{"formula": "TiSi", "sg": "Pnma", "case": "O_i-V_Ti associate", "xc": "LAK + defect scattering theory", "remark": "not checked against measurements; only the initial slope, as a whole at.% may add far less", "Tr(Δρ0)/(3c) (c → 0) [μΩ cm per at.%]": 119}
{"formula": "Al5W", "sg": "P6322", "case": "O_i-V_Al associate, vacancy on the 2b Al site, in a hole beside the vacant site", "xc": "RPBE + defect scattering theory", "remark": "not checked against measurements; only the initial slope, as a whole at.% may add far less", "Tr(Δρ0)/(3c) (c → 0) [μΩ cm per at.%]": 29.5}